Computed values

HSE06 ΔSCF on r2SCAN geometries gives a beryllium-site vacancy adjacent to a fluorine dopant on an oxygen site (V_Be–F_O) in bromellite (BeO) (charge -1, atom: O with 3 Be at 1.54 to 1.55 Å, 1.8 Å from the defect) (remark: such values missed their lab check) an O 1s core-level shift relative to the perfect crystal of -2.23 eV.
LAK ΔSCF on r2SCAN geometries gives an O atom (bonded to 2 Ti at 2.14 to 2.33 Å and 3 Zr at 2.22 to 2.37 Å; 2.4 Å from the defect's centre; 1.5 Å outside the electrode's outer plane that the polarization points towards) at a Ti vacancy (in the electrode's outer plane that the polarization points towards) in a stack of orthorhombic Hf0.5Zr0.5O2 thin film between (111)-oriented TiN electrodes (remark: atoms' shifts narrowly missed their lab check; one small model of the interface; atoms move off their sites; the stack's own moments are left out) a defect-induced shift in the O 1s binding energy of the same atom of 0.00 eV.
LAK ΔSCF on r2SCAN geometries predicts that an O atom (bonded to 2 Zr at 2.02 to 2.20 Å and 1 W at 2.09 Å; 2.4 Å from the defect's centre; 1.8 Å into the orthorhombic Hf0.5Zr0.5O2 from the electrode's outer plane that the polarization points towards) at F on O's site (2.4 Å into the orthorhombic Hf0.5Zr0.5O2 from the electrode's outer plane that the polarization points towards) in a stack of orthorhombic Hf0.5Zr0.5O2 sandwiched between W(001) electrodes with 6.0 additional O atoms/nm² (remark: atoms' shifts narrowly missed their lab check; one small model of the interface; the stack has a lower, rebuilt form; the shift's zero is unsure by a few tenths of an eV) has a chemical shift of the O 1s line relative to its mean in defect-free orthorhombic Hf0.5Zr0.5O2 3 to 5.5 Å from the metal of -0.44 eV.
HSE06 ΔSCF gives an O atom (bonded to 2 Si at 1.60 to 1.61 Å with an angle of 162°; 4.4 Å from the defect's centre; 1.8 Å into the amorphous SiO2 from the interface) at a Si dangling bond (backed by three Si, a centre of the Pb family) (charge +1; 1.5 Å into the Si from the interface) in a stack of Si(111)–SiO2 interface model 2 (remark: atoms' shifts narrowly missed their lab check; one small model of the interface) a defect-induced shift in the O 1s binding energy of the same atom of 0.37 eV.
PBEsol ΔSCF on r2SCAN geometries gives silicon on the hafnium site adjacent to a boron dopant on a silicon site (Si_Hf–B_Si) in HfSiO4 in I41/amd, No. 141 (charge -1, atom: O with 1 B at 1.45 Å and 2 Hf at 2.11 to 2.19 Å, 1.4 Å from the defect) (remark: such values missed their lab check) an O 1s core-level shift relative to the perfect crystal of -0.69 eV.
r2SCAN ΔSCF on HSE06 geometries gives an O atom (bonded to 1 Si at 1.69 Å and 2 Hf at 1.99 to 2.32 Å; 2.0 Å from the defect's centre; 0.3 Å into the amorphous SiO2 from the SiO2/HfO2 interface nearest the channel's upper face) at an O vacancy (charge 0; 0.5 Å into the amorphous SiO2 from the SiO2/HfO2 interface nearest the channel's upper face) in a stack of HfO2/SiO2 bilayer on (001) silicon (remark: atoms' shifts narrowly missed their lab check; one small model of the interface; a final state kept from drawing electrons into an empty level) a ΔE_B(O 1s) relative to the average inside the defect-free amorphous SiO2 on the upper channel surface of 0.20 eV.
r2SCAN ΔSCF predicts that a tin dopant on a hafnium site adjacent to a magnesium dopant on a hafnium site (Sn_Hf–Mg_Hf) in monoclinic HfO2 in P21/c, No. 14 (charge -2, atom: O with 2 Hf at 2.09 to 2.21 Å, 1 Sn at 2.12 Å and 1 Mg at 2.28 Å, 2.1 Å from the defect) (remark: such values missed their lab check) has an O 1s XPS chemical shift vs. the equivalent site in the defect-free crystal of -0.74 eV, an O 1s core-level shift with respect to the site-averaged pristine bulk value of -0.49 eV, an initial-state term of ΔE_B(O 1s) (defective minus perfect crystal, same site) of -0.71 eV and a final-state contribution to the O 1s core-level shift relative to the same site in the perfect crystal of -0.03 eV.
PBEsol ΔSCF on HSE06 geometries gives an O atom (bonded to 2 Si at 1.64 to 1.65 Å with an angle of 157°; 3.5 Å from the defect's centre; 1.8 Å into the amorphous SiO2 from the interface) at a Ge dangling bond (backed by two Ge and one Si) (charge 0; spin moment 1 μB; 0.5 Å into the Si0.25Ge0.75 from the interface) in a stack of SiO2/relaxed Si0.25Ge0.75(001) (remark: atoms' shifts narrowly missed their lab check; one small model of the interface; the alloy is an ordered stand-in; the mean of any spin-split line) a ΔBE(O 1s) vs. the interior mean of defect-free amorphous SiO2 of -0.52 eV.
HSE06 ΔSCF on r2SCAN geometries predicts that an O atom (neighbours Ga at 1.92 Å (which has 4 O), Zn at 1.94 Å (4 O), Zn at 2.00 Å (4 O), Zn at 2.16 Å (4 O)) in Ga-Zn-O in the amorphous phase (Ga:Zn at. ratio 2:1) (quenched sample no. 4, free of defects) (remark: not checked against measurements; a learned potential made the glass) has an oxygen 1s core-level binding energy minus its mean value in the film without defects of 0.18 eV.
PBEsol ΔSCF on HSE06 geometries predicts that an O atom (bonded to 3 Zr at 2.04 to 2.30 Å; 1.7 Å from the defect's centre; 5.6 Å into the amorphous ZrO2 from the interface) at an O vacancy (charge +2; 5.6 Å into the amorphous ZrO2 from the interface) in a stack of ZrO2 on Al2O3 (both amorphous) (remark: atoms' shifts narrowly missed their lab check; one small model of the interface; includes a wider rearrangement of the stack) has a ΔBE(O 1s) vs. the interior mean of defect-free amorphous ZrO2 of 0.21 eV, an O 1s ΔBE (initial-state part, ref. mean BE inside a-ZrO2 without the defect) of 0.32 eV and an O 1s CLS, screening part (ref. mean line inside defect-free a-ZrO2) of -0.11 eV.
r2SCAN ΔSCF predicts that an O atom (neighbours Ga at 1.81 Å (which has 4 O), Ga at 1.83 Å (5 O), Zn at 2.12 Å (5 O); 2.91 Å from the defect) at an O vacancy holding one H (charge +1; as H on metal; the missing O was bonded to 3 Ga; nearest metals Ga at 1.7 Å, Ga at 2.7 Å, Ga at 2.8 Å, Ga at 3.1 Å and Ga at 3.4 Å) in Ga-Zn-O in the amorphous phase (Ga:Zn at. ratio 5:1) (remark: not checked against measurements; a learned potential made the glass; without the cell's charged background, about 0.2 eV higher per unit of positive charge) has an oxygen 1s core-level binding energy minus its mean value in the film without defects of -0.44 eV.
r2SCAN ΔSCF gives an O atom (neighbours In at 2.06 Å (which has 5 O), In at 2.17 Å (6 O), In at 2.20 Å (5 O), In at 2.27 Å (5 O); 2.39 Å from the defect) at an O vacancy holding one H (charge +1; as H on metal; the missing O was bonded to 4 In; nearest metals In at 1.9 Å, In at 2.1 Å, In at 2.4 Å, In at 2.6 Å and In at 3.3 Å) in In-Zn-O in the amorphous phase (In:Zn at. ratio 2:1) (remark: not checked against measurements; a learned potential made the glass; without the cell's charged background, about 0.2 eV higher per unit of positive charge) an oxygen 1s core-level binding energy minus its mean value in the film without defects of 0.33 eV.
PBEsol ΔSCF on r2SCAN+rVV10 geometries predicts that an O atom (in C4H13HfN2O; bonded to H and Hf; accepting an H bond from O) of the adsorbed product of the step O-Hf(NMe2)3* + H2O → O-Hf(NMe2)2(OH)* + HNMe2 (earlier: Hf(NMe2)4 binds at O-H and loses NMe2 as HNMe2) on La2O3(0001) (hexagonal, hydroxylated, 10.0 OH/nm²) (at a coverage of 0.83/nm²) (remark: not checked against measurements; one of several forms of this termination; the surface is metastable, as it has a lower form; the product may have lower forms; a little less sure, as it converged slowly) has a shift in O 1s core ionisation energy relative to oxygen attached to 2 H in H2O gas of -5.50 eV.
r2SCAN ΔSCF predicts that an O atom (bonded to 4 Al at 1.83 to 2.09 Å; 4.0 Å from the defect's centre; 3.8 Å into the amorphous Al2O3 from the electrode's outer plane) at an O vacancy (3.8 Å into the amorphous Al2O3 from the electrode's outer plane) in a stack of amorphous Al2O3 sandwiched between W(110) electrodes with 6.2 additional O atoms/nm² (remark: atoms' shifts narrowly missed their lab check; one small model of the interface; the stack has a lower, rebuilt form; includes a wider rearrangement of the stack; a lower structure may be missing) has a defect-induced shift in the O 1s binding energy of the same atom of 0.87 eV.
PBEsol ΔSCF on HSE06 geometries gives an O atom (bonded to 2 Zn at 1.89 to 1.93 Å and 1 In at 2.01 Å; 6.0 Å from the defect's centre; 6.3 Å into the amorphous InGaZn4O7 from the interface) at N on O's site with added H (charge +5; spin moment 1 μB; 6.7 Å into the amorphous InGaZn4O7 from the interface) in a stack of Al2O3 on InGaZn4O7 (both amorphous) (remark: atoms' shifts narrowly missed their lab check; one small model of the interface; the mean of any spin-split line; includes a wider rearrangement of the stack; an unsure alignment; atoms move off their sites) a defect-induced shift in the O 1s binding energy of the same atom of 0.38 eV.
LAK ΔSCF on r2SCAN geometries predicts that an O atom (of a hydroxyl; neighbours Zn at 2.06 Å (which has 4 O), Zn at 2.07 Å (4 O), In at 2.18 Å (6 O); H at 0.979 Å; 0.98 Å from the defect) at interstitial H (charge +1; as a hydroxyl; nearest metals Zn at 2.3 Å, Zn at 2.5 Å, Zn at 2.5 Å, Zn at 2.5 Å and In at 2.6 Å) in In-Zn-O in the amorphous phase (In:Zn at. ratio 1:3) (remark: a learned potential made the glass; without the cell's charged background, about 0.2 eV higher per unit of positive charge) has an oxygen 1s core-level binding energy minus its mean value in the film without defects of 2.12 eV.
r2SCAN ΔSCF predicts that an O atom (of a hydroxyl; neighbours Zn at 1.99 Å (which has 4 O), Zn at 2.02 Å (5 O), Zn at 2.08 Å (4 O); H at 0.985 Å; 0.99 Å from the defect) at interstitial H (charge -1; as a hydroxyl; nearest metals In at 2.2 Å, Zn at 2.3 Å, Zn at 2.3 Å, Zn at 2.5 Å and Zn at 2.8 Å) in In-Zn-O in the amorphous phase (In:Zn at. ratio 1:1) (remark: a learned potential made the glass; it may ionize in a larger cell; metals trap two of the electrons, and in HSE06 such forms are almost never as stable as charge +1; without the cell's charged background, about 0.2 eV higher per unit of positive charge) has an oxygen 1s core-level binding energy minus its mean value in the film without defects of 1.58 eV.
r2SCAN ΔSCF on r2SCAN+rVV10 geometries gives an O atom (in CH4InO; bonded to H and In; accepting 2 H bonds from O) of the adsorbed product of the step O-InMe2* + H2O → O-InMe(OH)* + CH4 (earlier: InMe3 binds at O-H and loses Me as CH4) on hydroxylated rutile SnO2(110) with surface densities of 4.7 terminal and 4.7 bridging OH per nm² (at a coverage of 0.78/nm²) (remark: not checked against measurements; the product may have lower forms) a shift in O 1s core ionisation energy relative to oxygen attached to 2 H in H2O gas of -2.56 eV, an O 1s CLS in the initial-state approximation, relative to O bonded to 2 H in an isolated H2O molecule of 0.46 eV and a final-state contribution to the O 1s core-level shift relative to O bonded to 2 H in gas-phase H2O of -3.02 eV.
r2SCAN ΔSCF on HSE06 geometries predicts that an O atom (bonded to 1 H at 0.96 Å, 1 In at 2.14 Å and 1 Zn at 2.26 Å; bonded to the added H; 4.7 Å into the amorphous InGaZnO4 from the interface) at C on O's site with added H (charge +5; 2.7 Å into the amorphous InGaZnO4 from the interface) in a stack of Al2O3 on InGaZnO4 (both amorphous) (remark: atoms' shifts narrowly missed their lab check; one small model of the interface; includes a wider rearrangement of the stack; atoms move off their sites) has a ΔBE(O 1s) vs. the interior mean of defect-free amorphous InGaZnO4 of 1.82 eV.
HSE06 ΔSCF on r2SCAN geometries predicts that an O atom (neighbours Ga at 1.81 Å (which has 4 O), Ga at 1.90 Å (4 O), In at 2.13 Å (6 O); 3.4 Å from the defect) at an O vacancy (charge 0; the missing O was bonded to 1 In and 2 Ga; nearest metals In at 1.5 Å, Ga at 1.9 Å, In at 3.2 Å, Ga at 3.2 Å and Ga at 3.4 Å) in In-Ga-O in the amorphous phase (In:Ga at. ratio 2:1) (remark: not checked against measurements; a learned potential made the glass; includes a lasting rearrangement of the glass) has an oxygen 1s core-level binding energy minus its mean value in the film without defects of 0.26 eV.
r2SCAN ΔSCF gives an O atom (neighbours Ga at 1.84 Å (which has 3 O), Zn at 1.94 Å (4 O), Ga at 2.17 Å (5 O), In at 2.28 Å (5 O); 2.93 Å from the defect) at interstitial H (charge -1; as H on metal; nearest metals Ga at 1.6 Å, Zn at 1.8 Å, Ga at 3.1 Å, In at 3.2 Å and Ga at 3.3 Å) in amorphous In-Ga-Zn oxide (In:Ga:Zn = 1:3:2) (remark: not checked against measurements; a learned potential made the glass; usually not the lowest form at this charge; without the cell's charged background, about 0.2 eV higher per unit of positive charge) an oxygen 1s core-level binding energy minus its mean value in the film without defects of -0.05 eV.
HSE06 ΔSCF on r2SCAN geometries gives a calcium dopant on a gallium site adjacent to a beryllium dopant on a gallium site (Ca_Ga–Be_Ga) in monoclinic Ga2O3 (charge 0, on the Ga site with 4 O at 1.84 to 1.87 Å and the Ga site with 6 O at 1.94 to 2.08 Å, atom: O with 1 O at 1.51 Å, 1 Be at 1.72 Å, 1 Ga at 2.16 Å and 1 Ca at 2.40 Å, 1.7 Å from the defect) (remark: such values missed their lab check) an O 1s XPS chemical shift vs. the equivalent site in the defect-free crystal of 2.27 eV and an O 1s core-level shift with respect to the site-averaged pristine bulk value of 2.04 eV.
PBEsol ΔSCF on r2SCAN+rVV10 geometries predicts that an O atom (bonded to 3 Ga of the surface) of reacted N2O (split into N2 (with no bond to the surface) and O (on Ga)) on clean GaAs(110) slab (at a coverage of 0.74/nm²) (remark: not checked against measurements; other products may be lower) has a ΔBE(O 1s) vs. O bonded to N in N2O(g) of -6.65 eV.
r2SCAN ΔSCF gives an O atom (of a hydroxyl; neighbours In at 2.18 Å (which has 6 O), In at 2.25 Å (6 O); H at 0.967 Å; 0.97 Å from the defect) at interstitial H (charge +1; as a hydroxyl; nearest metals In at 2.7 Å, In at 2.8 Å, In at 3.0 Å, Ga at 3.2 Å and Ga at 3.3 Å) in a-InGaZnO4 (low density, 5.53 g/cc) (remark: a learned potential made the glass; includes a lasting rearrangement of the glass; without the cell's charged background, about 0.2 eV higher per unit of positive charge) an oxygen 1s core-level binding energy minus its mean value in the film without defects of 0.89 eV.
LAK ΔSCF on r2SCAN geometries predicts that an O atom (neighbours Zn at 1.87 Å (which has 3 O), Zn at 1.98 Å (4 O), Zn at 2.04 Å (4 O), Zn at 2.07 Å (5 O); 2.93 Å from the defect) at an O vacancy (charge +2; the missing O was bonded to 2 Ga and 1 Zn; nearest metals Ga at 1.4 Å, Zn at 2.2 Å, Ga at 2.5 Å, Zn at 2.7 Å and Zn at 2.8 Å) in amorphous In-Ga-Zn oxide (In:Ga:Zn = 2:1:3) (remark: not checked against measurements; a learned potential made the glass; includes a lasting rearrangement of the glass; without the cell's charged background, about 0.2 eV higher per unit of positive charge) has an oxygen 1s core-level binding energy minus its mean value in the film without defects of 0.69 eV.
r2SCAN ΔSCF gives an O atom (neighbours Ga at 1.88 Å (which has 4 O), Zn at 1.95 Å (3 O), In at 2.16 Å (5 O); 2.08 Å from the defect) at an O vacancy holding one H (charge -1; as H on metal; the missing O was bonded to 1 In, 1 Ga and 1 Zn; nearest metals Ga at 1.7 Å, In at 2.0 Å, Zn at 2.2 Å, Ga at 3.2 Å and Ga at 3.7 Å) in a-InGaZnO (In:Ga:Zn = 1:4:1) (remark: not checked against measurements; a learned potential made the glass; metals trap two of the electrons, and in HSE06 such forms are almost never as stable as charge +1; without the cell's charged background, about 0.2 eV higher per unit of positive charge) an oxygen 1s core-level binding energy minus its mean value in the film without defects of -0.72 eV.
HSE06 ΔSCF on r2SCAN geometries predicts that Ta on Zr's site next to interstitial O in monoclinic ZrO2 in P21/c (charge -1, atom: O with 1 Ta at 2.02 Å, 2 Zr at 2.16 to 2.25 Å and 5 O at 2.31 to 2.60 Å, part of the defect) (remark: such values missed their lab check) has an O 1s core-level shift with respect to the site-averaged pristine bulk value of -0.87 eV.
LAK ΔSCF on r2SCAN geometries predicts that an O atom (of a hydroxyl; neighbours Zn at 1.97 Å (which has 4 O), Zn at 2.19 Å (5 O); H at 0.976 Å; 0.98 Å from the defect) at interstitial H (charge -1; as a hydroxyl; nearest metals Zn at 2.4 Å, Zn at 2.5 Å, Zn at 2.5 Å, Zn at 2.5 Å and In at 3.1 Å) in In-Zn-O in the amorphous phase (In:Zn at. ratio 1:2) (remark: a learned potential made the glass; it may ionize in a larger cell; metals trap two of the electrons, and in HSE06 such forms are almost never as stable as charge +1; includes a lasting rearrangement of the glass; without the cell's charged background, about 0.2 eV higher per unit of positive charge) has an oxygen 1s core-level binding energy minus its mean value in the film without defects of 0.68 eV.
r2SCAN ΔSCF on r2SCAN+rVV10 geometries predicts that an O atom (in HO3Ru; bonded to H and Ru, and to Ge of the surface) of reacted RuO4 (split into GeHO3Ru (with GeH from the slab, on Ge) and O (on Ge)) on Ge(100)-(2×1), with one H on each dimer atom (coverage 0.78 per nm²) (remark: not checked against measurements; other products may be lower; less sure, as electrons probably drifted into a level that the hole pulls down) has a ΔBE(O 1s) vs. O bonded to Ru in RuO4(g) of -3.37 eV and a final-state component ΔE_final of the O 1s shift from O bonded to Ru in RuO4 gas of -1.60 eV.
HSE06 ΔSCF on r2SCAN geometries predicts that an O atom (neighbours Zn at 1.97 Å (which has 4 O), In at 2.10 Å (6 O), In at 2.19 Å (4 O), In at 2.42 Å (7 O); 3.58 Å from the defect) at an O vacancy (charge 0; the missing O was bonded to 3 In and 1 Ga; nearest metals In at 1.9 Å, In at 2.1 Å, In at 2.3 Å, Ga at 2.9 Å and Zn at 3.3 Å) in a-InGaZnO (In:Ga:Zn = 3:1:2) (remark: not checked against measurements; a learned potential made the glass) has an oxygen 1s core-level binding energy minus its mean value in the film without defects of -0.55 eV.
r2SCAN ΔSCF gives an O atom (neighbours Ga at 1.92 Å (which has 4 O), Zn at 1.93 Å (4 O), Zn at 2.10 Å (4 O), Zn at 2.13 Å (4 O)) in amorphous Ga-Zn oxide (Ga:Zn = 1:5) (defect-free, quenched sample 5) (remark: not checked against measurements; a learned potential made the glass) an oxygen 1s core-level binding energy minus its mean value in the film without defects of 0.12 eV.
HSE06 ΔSCF predicts that an O atom (bonded to 1 H at 0.98 Å and 2 In at 2.15 to 2.18 Å; bonded to the added H; 5.6 Å into the amorphous In2O3 from the interface) at Al on In's site with added H (charge +3; 4.1 Å into the amorphous In2O3 from the interface) in a stack of amorphous HfO2 on amorphous In2O3 (remark: atoms' shifts narrowly missed their lab check; one small model of the interface; includes a wider rearrangement of the stack) has a defect-induced shift in the O 1s binding energy of the same atom of 2.66 eV.